First-principles data

formula  symmetry  case  theory  remark  result  experiment
monoclinic HfGeN$_{2}$O  No. 9  -1% biaxial strain in the (001) plane  TASK  doubtful  hole effective mass (harmonic mean over directions) 2.971 m₀  -
Ba2SOCl2  C2  on the lattice of Ca2SOCl2  LDA  doubtful  hole effective mass (harmonic mean over directions) 1.495 m₀  -
tetragonal AuGaGeSe$_{4}$  No. 82  -  GAM  -  hole effective mass (harmonic mean over directions) 1.298 m₀  -
cubic Rb$_{2}$PdH$_{6}$  No. 225  +1% biaxial strain in the (001) plane, other dimensions held  LDA+SOC  doubtful  hole effective mass (harmonic mean over directions) 1.995 m₀  -
Y2ScBiS6  C2/m  -  r2SCAN  -  hole effective mass (harmonic mean over directions) 1.392 m₀  -
orthorhombic Sc$_{2}$S$_{3}$  No. 70  at 1.5 GPa  r2SCAN  -  hole effective mass (harmonic mean over directions) 0.466 m₀  -
CuCdAlSe3  Cm  on the lattice of CuCdAlS3  PBEsol  doubtful  hole effective mass (harmonic mean over directions) 0.272 m₀  -
monoclinic Ga$_{4}$TeS$_{3}$  No. 6  +2.25% shear strain between [100] and [010]  rev-vdW-DF2  -  hole effective mass (harmonic mean over directions) 0.340 m₀; energy relative to the unstrained structure 1.248 meV/atom; τ 0.735 GPa  -
CBrAs  R3m  -  PBEsol+D3  -  hole effective mass (harmonic mean over directions) 1.379 m₀  -
tetragonal NaLiWO$_{4}$  No. 82  on the lattice of NaLiCrO4  LAK  doubtful  hole effective mass (harmonic mean over directions) 5.689 m₀  -
wurtzite ZnSe  P63mc  -1.5% uniaxial strain along [11-20]  GLLB-SC  -  hole effective mass (harmonic mean over directions) 0.344 m₀  unstrained ZnSe (F-43m): hole mass = 0.6 m_e (density-of-states)
cubic K$_{3}$NaNb$_{4}$O$_{12}$  No. 229  -3.6% biaxial strain in the (111) plane  PBEsol  doubtful  hole effective mass (harmonic mean over directions) 1.446 m₀  -
monoclinic C$_{2}$H$_{4}$P$_{4}$  No. 9  -  MGGAC  doubtful  hole effective mass (harmonic mean over directions) 1.522 m₀  -
tetragonal SrTe$_{3}$  No. 113  -  PBEsol  -  hole effective mass (harmonic mean over directions) 0.728 m₀; VRH shear modulus G 21.67 GPa; E$_{VRH}$ 54.30 GPa; elastic constant C$_{11}$ 54.60 GPa; elastic constant C$_{12}$ 32.87 GPa  -
B1 AlN  -  +1.5% uniaxial strain along [001], other dimensions held  PBEsol  -  hole effective mass (harmonic mean over directions) 0.624 m₀; energy relative to the unstrained structure 2.533 meV/atom; uniaxial stress (+ tensile, − compressive) 6.353 GPa  -
rhombohedral ZnAs$_{2}$Te  No. 160  -  rev-vdW-DF2  -  hole effective mass (harmonic mean over directions) 0.229 m₀  -
monoclinic Mg$_{4}$ZnSeTe$_{4}$  No. 8  +0.75% biaxial strain in the (001) plane  PBEsol  doubtful  hole effective mass (harmonic mean over directions) 0.402 m₀  -
NiAs-type MgTe  P63/mmc  +3% biaxial strain in the (0001) plane  r2SCAN  -  hole effective mass (harmonic mean over directions) 0.316 m₀; energy relative to the unstrained structure 15.24 meV/atom; average in-plane stress (tensile positive) 2.967 GPa  -
orthorhombic Y$_{3}$TaSe$_{7}$  No. 63  -  r2SCAN-L  doubtful  hole effective mass (harmonic mean over directions) 0.284 m₀  -
monoclinic MgCdHg$_{4}$S$_{6}$  No. 8  -1.6% uniaxial strain along [100]  PBEsol  -  hole effective mass (harmonic mean over directions) 0.154 m₀; energy relative to the unstrained structure 0.945 meV/atom; uniaxial stress (+ tensile, − compressive) -0.719 GPa  -
tetragonal CdAs$_{2}$  No. 98  -0.8% biaxial strain in the (100) plane  PBEsol  doubtful: the gap is so narrow that the bands may be inverted  hole effective mass (harmonic mean over directions) 0.170 m₀  unstrained CdAs2 (tetragonal, I4122): hole mass = 0.094 m_e (single crystal, longitudinal, cyclotron resonance)
BaSb3  P21/c  -  r2SCAN  -  hole effective mass (harmonic mean over directions) 0.434 m₀; median optical transition energy 2.412 eV  -
Ga5AlB2N8  P3m1  at 12 GPa  r2SCAN  -  hole effective mass (harmonic mean over directions) 0.687 m₀  -
monoclinic CH$_{7}$N$_{7}$O$_{4}$  No. 7  -  rVV10  doubtful  hole effective mass (harmonic mean over directions) 4.511 m₀  -
monoclinic K$_{2}$AgAuSe$_{2}$  No. 12  on the lattice of K2AgAuS2  r2SCAN  -  hole effective mass (harmonic mean over directions) 0.757 m₀; VRH shear modulus G 11.02 GPa; E$_{VRH}$ 29.45 GPa; Poisson's ratio (Voigt–Reuss–Hill average) 0.337; longitudinal sound velocity v$_{l}$ (polycrystalline) 2.832 km s⁻¹  -
rhombohedral Mg$_{2}$PbHg$_{2}$Te$_{5}$  No. 160  -  r2SCAN  -  hole effective mass (harmonic mean over directions) 0.144 m₀  -
monoclinic La$_{2}$Si$_{2}$O$_{7}$  No. 4  -  PBEsol  doubtful  hole effective mass (harmonic mean over directions) 2.800 m₀  -
cubic Ge$_{3}$Cl$_{8}$  No. 219  at 6 GPa  rVV10  doubtful  hole effective mass (harmonic mean over directions) 7.263 m₀  -
orthorhombic SrO$_{2}$  No. 62  +1.5% biaxial strain in the (010) plane, other dimensions held  HLE17  -  hole effective mass (harmonic mean over directions) 2.017 m₀  -
trigonal MgCd$_{3}$Zn$_{2}$Te$_{6}$  No. 156  -  PBEsol  -  hole effective mass (harmonic mean over directions) 0.240 m₀; VRH shear modulus G 15.11 GPa; E$_{VRH}$ 40.52 GPa; elastic constant C$_{11}$ 62.77 GPa; elastic constant C$_{12}$ 32.76 GPa  -
trigonal La$_{2}$GeBr$_{2}$  No. 164  -  rev-vdW-DF2+SOC  -  hole effective mass (harmonic mean over directions) 0.852 m₀  -
monoclinic C$_{2}$H$_{9}$N$_{11}$O$_{8}$  No. 15  -  r2SCAN+D3(BJ)  doubtful: two programs disagree under rVV10  hole effective mass (harmonic mean over directions) 6.664 m₀  -